Computed values

Within r²SCAN+rVV10, the (101̄0) surface plane of hexagonal MgSc₂N (space group P6₃/mmc, hexagonal) (5.5 Å film) is found to have a surface energy of 1.49 J/m². Within r²SCAN, the (112̄0) surface plane of hexagonal RbZnP (space group P6₃/mmc, hexagonal) (8.1 Å film) is found to have a surface energy of 0.46 J/m². Within N12-SX, the (100) surface plane of monoclinic CsHSe (space group P2₁/m, monoclinic) (9.5 Å film) (remark: doubtful: it includes the strain energy of another functional's geometry) is found to have a surface energy of 0.14 J/m². Within GGA-PBEsol, the (101) surface plane of tetragonal MgSc₄Al₅ (space group P4/mmm, tetragonal) (12.5 Å film) is found to have a surface energy of 1.51 J/m².